Computed values

r2SCAN+rVV10 gives the reaction O-SiH2(NEt2)* + N2O → O-SiH(NEt2)(OH)* + N2 (oxidant's insertion; following O-H* + SiH2(NEt2)2 → O-SiH2(NEt2)* + HNEt2; the grafted Si is bonded to one O of the surface) on α-cristobalite SiO2(101) with 4.9 single silanols per nm² (1.63 nm² cell) a product-state bond length of the newly formed Si–O bond of 1.63 Å and a product-state bond length of the newly formed H–O bond of 0.96 Å.